alpha-quartz O2Si [P3_221], vacancy-magnesium pair (V_O–Mg_Si), charge +1, spin 1/2, about C1 symmetry, nucleus: O with 2 Si at 1.59 to 1.61 Å, 2.56 Å from the atom with the most spin by DFT-HSE06 (remark: HSE06, which gave the structure, may spread the hole too far) -> ¹⁷O HFC principal value Aii (lowest in magnitude) 0.36 MHz, ¹⁷O principal hyperfine coupling constant (middle by magnitude) 0.72 MHz, ¹⁷O A-tensor eigenvalue of largest magnitude -18.1 MHz, core spin-polarisation contribution to A_iso(¹⁷O) 4.83 MHz
Al0.83Sc0.17N (wurtzite), La content 8.33% of cation sites, stress-free, one Al36Sc8La4N48 SQS, homogeneous ferroelectric reversal along the path through the layered-hexagonal nonpolar reference by r²SCAN+rVV10 -> transition-state volume per cation 22.42 Å^3, saddle-point c/a ratio 1.258, computed electronic band gap (at the transition state) 1.9 eV
bare TiN(100) surface, reaction Ru(EtCp)(dmpd) → Ru(EtCp)* + dmpd* (Ru(EtCp)(dmpd) = (2,4-dimethylpentadienyl)(ethylcyclopentadienyl)ruthenium) at a full inhibitor layer of acetic acid (bound by AcOH → C2H3O2* + ½ H2; 5.6 per nm²), less one molecule per cell,, surface cell area 1.78 nm² by r²SCAN+rVV10 (remark: not checked against measurements; from a constrained structure, not a true saddle) -> transition-state energy relative to the separated reactants 2.08 eV, transition-state energy relative to the adsorbed state 3.36 eV, inhibitor-induced shift in transition-state energy (inhibited minus uninhibited surface, each at its best site) 2.00 eV
β-Ga2O3 (C2/m) with substitutional Ti_Ga at a concentration of 3.2×10²¹ cm⁻³ (8.33% of Ga sites), neutral dopants periodically arranged on sites with 6-fold oxygen coordination, undoped lattice constants from r2SCAN, SOC omitted by DFT-r2SCAN (remark: not checked against measurements; the band is ill-defined, so it's taken as rigid; dopant states pin the Fermi level, so the carrier count is an estimate) -> Fermi energy EF above the conduction-band minimum (CBM) 0.273 eV
Hf0.5Zr0.5O2 in the tetragonal P42/nmc structure with Mg replacing 3.12% of the cations, charge-balanced by vacancies on 1.56% of the O sites, Zr16Hf15MgO63 SQS supercell, one configuration, matched to the polar phase's (111) plane at +3% biaxial strain, own lowest-energy orientation by DFT-PBEsol (remark: the same calculation in r2SCAN+rVV10 missed its lab check; the tetragonal cell is distorted, and is tetragonal only on average) -> mean static k value at fixed strain 32.3, out-of-plane static dielectric constant (constant strain, fourfold axis ~55° from the surface normal) 25.9, minimum principal value of the static relative permittivity tensor at fixed strain 20.7, intermediate principal static κ at fixed strain 33.0, largest principal static dielectric constant at fixed strain 43.3
gas-phase reaction HfCp(NMe2)3 → HfCpH(NMe2)2 + MeN=CH2 by transition-state theory on ωB97M-V//PBE0-D3(BJ) (remark: not checked against measurements) -> decadic logarithm of k∞ in s⁻¹ at a temperature of 200 °C -8.5, decadic logarithm of k∞ in s⁻¹ at a temperature of 300 °C -4.8, decadic logarithm of k∞ in s⁻¹ at a temperature of 400 °C -2.2
first intermediate in the aqueous cleavage of the Si-N bond of Si(NH2)2F-NH2 (a cluster model of silicon nitride) by HF with H3O⁺, 3 further explicit waters, etchant at 1 mol/L, its parts already together, associative path; at this point: adduct by ωB97M-V/SMD//B3LYP-D4 -> Wiberg bond order (WBO) of the silicon–nitrogen bond to the leaving group 0.82, intrinsic atomic orbital partial charge on the central silicon atom 1.91 e, intrinsic atomic orbital (IAO) charge of the departing nitrogen -1.03 e
Ta [Im-3m], substitutional cobalt by RPBE + defect scattering theory (remark: it's magnetic in only some functionals) -> dρ_0/dc (c → 0) 3.03 μΩ cm per at.%
H/Si(001)-(2×1) with ε∥ = +1.5%, reaction Ge2H6(g) + H* → GeH3* + GeH4(g) (exchange with a surface group; the molecule's Ge atom gives one of its own H atoms to the leaving group, and takes the surface's) at a surface Si atom, 2.44 nm² supercell by transition-state theory on ωB97M-V//r²SCAN+rVV10 with a CCSD(T) cluster correction (remark: not checked against measurements) -> log10 r (r in s⁻¹ per free site), from the gas phase at 1 Torr and 400 °C -7.1, log10 r (r in s⁻¹ per free site), from the gas phase at 1 Torr and 600 °C -4.6, log10 r (r in s⁻¹ per free site), from the gas phase at 1 Torr and 800 °C -3.0, log10 r (r in s⁻¹ per free site), from the gas phase at 1 Torr and 1000 °C -1.9, log10 of the rate constant in s⁻¹ from the adsorbed state at 400 °C 0.4, log10 of the rate constant in s⁻¹ from the adsorbed state at 600 °C 3.5
gas-phase dissociative ionization e⁻ + ZnMe(NCO) → Zn(NCO)⁺ + CH3 + 2 e⁻ by CCSD(T)//ωB97X-D3(BJ) (remark: not checked against measurements) -> thermodynamic threshold energy at 0 K 12.28 eV
the gas-phase dissociative electron attachment e⁻ + W(OH)3 → W(OH)2 + OH⁻ by r²SCAN-D4//ωB97X-D3(BJ) (remark: not checked against measurements; a ground state's spin is unsure) -> thermodynamic threshold energy at 0 K 3.02 eV
perovskite-type BaZrO3, (001) film at +3% biaxial strain, space group Ima2, pseudocubic axes a ≤ b, single domain at 0 K and fixed strain by DFT-PBEsol (remark: not checked against measurements; functionals disagree on how polar it is; the cell is polar, so this may be a frozen ferroelectric's response) -> large-signal out-of-plane permittivity over ±1 MV/cm 40.6, out-of-plane polarization change ΔP⊥ under an applied field of 1 MV/cm 3.50 μC/cm2, electrostatic energy density stored at 1 MV/cm along the film normal 1.75 J/cm³